First-principles data

Y2Co3Ge4 [Cmce, orthorhombic] by r2SCAN → ΔE_f -0.48 eV/atom
ZrPd2Bi [P4/mmm, tetragonal] by r2SCAN → volume-specific absorption cross-section σ_abs/V of a small sphere in H₂O (400–700 nm) 12 μm²/μm³, volume-specific absorption cross-section σ_abs/V of a small sphere in H₂O (700–1350 nm) 4.9 μm²/μm³
Sr2La2CuTi3O12 [P4/mmm, tetragonal] by r2SCAN → hydrostatic bulk modulus 130 GPa
NaZn4As3 [P6_3/mmc, hexagonal] by r2SCAN → ΔE_f -0.35 eV/atom
Ni2W(CN)8 [I4/mcm] by r2SCAN → bulk modulus B_0 37 GPa
ZrMn2Ni9 [P4/mmm, tetragonal] by r2SCAN → unscreened free-electron (Drude) plasma energy 3.70 eV, lowest bare plasma energy over all polarisations 3.00 eV, lowest plasmon energy 12.42 eV, α_s (opaque sample) 39 %, T_vis of a 10 nm film 14 %, spectral extent of optical hyperbolicity 0.00 eV
Y4Te7 [P-42m, tetragonal] by r2SCAN+rVV10 → second-order elastic constant C11 110 GPa, second-order elastic constant C12 35.0 GPa, second-order elastic constant C13 35.2 GPa, second-order elastic constant C33 116 GPa, second-order elastic constant C44 29.8 GPa, second-order elastic constant C66 26.6 GPa
Fe2GaAl [I4/mmm, tetragonal] by r2SCAN → Fe 3d PDOS at E_F (states/eV/Fe atom) 0.54, Ga 4s PDOS at E_F (states/eV/Ga atom) 0.010, Ga 4p PDOS at E_F (states/eV/Ga atom) 0.14, Al 3p PDOS at E_F (states/eV/Al atom) 0.14